ZnO, Si_Zn–Ag_Zn, charge +2, C1 symmetry, atom: the defect's Si, with 4 O as neighbours by r2SCAN => maximum eigenvalue of the atom's 3×3 on-site Hessian block (all other atoms frozen) 43.4 eV/Å², on-site force constant along the intermediate principal axis (all other atoms fixed) 37.9 eV/Å², smallest eigenvalue of the on-site force-constant matrix with all other atoms held fixed 37.2 eV/Å²
OH-terminated α-Al2O3(0001) with 15.3 bridging OH nm⁻², band of the umbrella of CH3 bonded to Al (2 modes per cell) at the reacting site after the step O-SiMe3* + AlMe3 → O-AlMe2* + SiMe4 (earlier: SiMe3(NMe2) binds at O-H and loses NMe2 as HNMe2), 1.4 nm² per periodic cell by PBEsol (remark: such values missed their lab check in r2SCAN+rVV10; the product may have lower forms) => intensity-weighted band centre (harmonic) 1160 cm^-1
the third intermediate in the aqueous cleavage of the Ge-N bond of GeF3-NH2 (a cluster model of the oxidised surface of a nitride of Ge) by acid hydrolysis with H3O⁺, 3 further explicit waters, etchant at 1 mol/L, associative path; at this point: adduct by B3LYP-D4/C-PCM => Ge–N(leaving group) distance 1.988 Å
ordered Mg0.5Zn0.5Se (space group P-4m2, tetragonal), point defect Li_i, atomically ordered alloy by DD-RSH-CAM (remark: a lower state may be missing; this method missed its lab check) => maximum stable charge state, q_max 1 e, lowest stable charge state 0.00 e